Calculations on Cu₂Fe₂O₅Se₂Sr₃ (I4/mmm) with DFT (PBEsol) yield a volume of 14.4 Å³ per atom.
Calculations on CuGaMg₂Se₄ (I-4) (pressurized to 2 GPa) with hybrid DFT (HSE06) yield a volume of 23.4 Å³ per atom.
Calculations on Co5Cu (P2/m) (-3% biaxial strain in the (010) plane) with MEAM (force field) yield a volume of 10.9 Å³ per atom.
With hybrid DFT (HSE06), we obtain for Ta2Pt2S6TeSe (Cm) a volume of 21.8 Å³ per atom.
With DFT (r2SCAN), we obtain for FeNi₂Pt₃ (P-1) (atomic ordering with C2/m symmetry) a volume of 13.5 Å³ per atom.
With PET-OMAD-S (machine-learned potential), we obtain for PtTi₇ (Fm-3m) a volume of 16.1 Å³ per atom.
Calculations on AgSe₂Sm (R-3m) with DFT (r2SCAN) (remark: doubtful: the cells may be in different spin or electronic states, so their differences needn't come from the stated change) yield a density of states within about 0.2 eV of the Fermi level of 1.486 states/eV per atom, a mean Fermi velocity of 0.926 10⁵ m/s and a spin polarisation near the Fermi level of 78.55 %.
Calculations on Ta8Ru (I4/mmm) (-3% biaxial strain in the (100) plane) with DFT (r2SCAN) yield a lattice constant c of 3.151 Å, a density of 16.77 g/cm³, a mean distance to the nearest neighbour of 2.785 Å, a shortest distance from Ta to its first shell of neighbours of 2.766 Å, a longest distance from Ta to its first shell of neighbours of 3.447 Å and a strain normal to the (100) plane of 3.512 %.
With rev-vdW-DF2, we obtain for Ag₃As₂Na₃ (R-3m) (lattice parameters set to Na₃Ag₃Sb₂ values) a calculated band gap of 0.32 eV.
Calculations on CdTe₂Zn (Pna2₁) (uniaxial [001] strain of -2.4%) with mBJ yield a hole mass (harmonic mean over directions) of 0.336 m_e.
Calculations on Al₃CoPt₂ (P4/mmm) with DFT (PBEsol) yield a formation energy of -0.83 eV per atom.
With DFT (r2SCAN), we obtain for Co₂GeMo₂Si₃ (P4mm) a volume of 12.5 Å³ per atom.
With PBEsol+DMFT, we obtain for CaCu₂O₃ (Cmmm) a largest lasting moment of a d shell in the paramagnet of 0.784 μB and a largest instantaneous moment of a d shell of 0.916 μB.
Calculations on a 2D form of zirconium silicon telluride with DFT (PBEsol) yield a lowest optical phonon at the zone centre (negative if imaginary) of 66.28 cm⁻¹.
Calculations on Ru₆Ti₅W (Cmmm) with DFT (r2SCAN) yield a volume of 14.5 Å³ per atom.
Calculations on CrMoN₄Ru₂ (P-6m2) with DFT (PBEsol) yield a density of states within about 0.2 eV of the Fermi level of 0.738 states/eV per atom, a shear modulus (Hill average) of 94.57 GPa, a Young's modulus (Hill average) of 260.1 GPa, an elastic constant C11 of 548.4 GPa, an elastic constant C12 of 234.4 GPa and an elastic constant C13 of 223.3 GPa.
Calculations on S₅Ti (Cmcm) with rev-vdW-DF2 yield a volume of 20.1 Å³ per atom.
With DFT-LDA, we obtain for BrCrTe (R3m) a largest spin moment on one atom of 3.330 μB.
With DFT (PBEsol), we obtain for Co₁₁NiRu₂Zn₂ (I4/mmm) (+2% equibiaxial strain in (001), other strain components zero) (remark: doubtful) an energy relative to the unstrained cell of 12.04 meV/atom.
With r2SCAN-L, we obtain for I₄KTl₃ (Cmmm) (remark: doubtful) a mean electron effective mass of 0.36 electron masses.
Calculations on Cd₃HgSe₅Sn (R3m) with DFT (PBEsol) yield a formation energy of -0.40 eV per atom.
With vdW-DF3-opt1, we obtain for copper germanium sulfide (Imm2) (+1.5% equibiaxial strain in (001), other strain components zero) a density of states within about 0.2 eV of the Fermi level of 0.114 states/eV per atom.
With optB88-vdW, we obtain for Hf₄Ru₅Zn (P4/mmm) a density of states within about 0.2 eV of the Fermi level of 0.338 states/eV per atom.
Calculations on As₄BeGe₂Hg (Fmm2) with SOGGA11 yield a calculated band gap of 0.00 eV.